Computed values

HSE06 on r²SCAN+rVV10 geometries predicts that Sn-doped t-HfO2 (P42/nmc, 18.8% Sn on cation sites) (zero stress, one Hf26Sn6O64 special quasirandom structure (SQS)) (remark: not checked against measurements; the tetragonal cell is distorted, and is tetragonal only on average) has a calculated band gap (counting any defect levels) of 5.30 eV.
HSE06 on r²SCAN+rVV10 geometries gives HfO2, o-phase, Pbca, antipolar (epitaxially strained to the (111) plane of the polar phase at -1% biaxial strain, in its own lowest-energy orientation) (remark: not checked against measurements) a calculated band gap of 6.08 eV.
HSE06 on r²SCAN+rVV10 geometries predicts that rock-salt Zn0.67Mg0.33O with 2.08% Ge substitution and 2.08% compensating cation vacancies (both per cation site) (zero stress, one Zn30Mg16GeO48 special quasirandom structure (SQS)) (remark: this method missed its lab check) has a calculated band gap (counting any defect levels) of 3.47 eV.
r²SCAN+rVV10 gives polar o-HfO2 with 3.12% of the cations replaced by Mg and 1.56% of the O sites left vacant as compensation ((001) film, equibiaxial strain -1%, one SQS realization, cell contents Hf31MgO63) (remark: not checked against measurements) a calculated band gap (counting any defect levels) of 4.21 eV.
PBEsol predicts that monoclinic (P21/c) HfO2 with Te on 6.25% of the cation sites (stress-free, one quasi-random Hf30Te2O64 cell) (remark: not checked against measurements) has a calculated band gap (counting any defect levels) of 3.35 eV.
PBEsol predicts that Ruddlesden-Popper Sr2TiO4 with Ti-site Zr substitution (x = 1/4 per formula unit) (SG P4/m, σij = 0) (remark: not checked against measurements) has a calculated band gap of 2.01 eV.
HSE06 on r²SCAN+rVV10 geometries predicts that rock salt AlN with Y on 16.7% of the cation sites (stress-free, one quasi-random Al40Y8N48 cell) (remark: this method missed its lab check) has a calculated band gap (counting any defect levels) of 3.28 eV.
HSE06 on r²SCAN+rVV10 geometries gives polar orthorhombic (Pca21) HfO2 with Y on 6.25% of the cation sites and Nb on 6.25% of the cation sites (stress-free, one quasi-random Hf28Y2Nb2O64 cell, lowest unconstrained path found for polarization reversal in 32 formula units) a calculated band gap (at the transition state) of 4.63 eV.
HSE06 on r²SCAN+rVV10 geometries gives halite-type AlN with boron replacing 4.17% of the host cations (zero stress, one Al46B2N48 special quasirandom structure (SQS)) (remark: this method missed its lab check) a calculated band gap (counting any defect levels) of 4.83 eV.
DD-PBE0 on r²SCAN+rVV10 geometries predicts that (Sc, F) co-substituted perovskite SrHfO3 (1 Sc on Hf sites and 1 F on O sites per 8 formula units) (stress-free P1 structure, lowest-energy arrangement identified) (remark: not checked against measurements) has a calculated band gap of 6.38 eV.
LDA gives Al,Ce-codoped m-Hf0.5Zr0.5O2 (P21/c), 12.5% Al and 6.25% Ce per cation site, compensating V_O on 3.12% of O sites (zero stress, one Hf13Zr13Al4Ce2O62 special quasirandom structure (SQS)) (remark: not checked against measurements) a calculated band gap (counting any defect levels) of 1.85 eV.
HSE06 on r²SCAN+rVV10 geometries predicts that orthorhombic antipolar Hf0.5Zr0.5O2 (space group No. 61, Pbca) containing gallium on 6.25% of its cation sites and charge-balancing oxygen vacancies on 1.56% of its O sites (lattice-matched to the polar phase's (111) plane under +1% biaxial strain, own minimum-energy orientation, cation disorder from a single Hf15Zr15Ga2O63 SQS) (remark: not checked against measurements) has a calculated band gap (counting any defect levels) of 5.34 eV.